DFT results

| formula | symmetry | theory | elastic constant (C45) [GPa] | elastic constant (C46) [GPa] | elastic constant (C56) [GPa] |
|---|---|---|---|---|---|
| C13H7CdNO5 | P-1 | r²SCAN+rVV10 | -12.1 | 16.4 | -11.2 |